Calculated properties

| formula | symmetry | functional | result |
|---|---|---|---|
| tetragonal CsNaOsO₄ | I-4 | GLLB-SC | calculated band gap 2.35 eV |
| trigonal SrMg₂N₂ | P-3m1 | HSE06 hybrid DFT | calculated smallest direct gap 2.870 eV |
| hexagonal ScNb₂B₆ | P6/mmm | GGA-PBEsol | density of states within about 0.2 eV of the Fermi level 0.208 states/eV per atom; shear modulus (Hill average) 237.8 GPa; Young's modulus (Hill average) 552.0 GPa; elastic constant C11 609.9 GPa; elastic constant C12 86.29 GPa; elastic constant C13 151.4 GPa |
| tetragonal ScZrV₂Bi₂ | I4mm | DFT-LDA | density of states within about 0.2 eV of the Fermi level 0.659 states/eV per atom |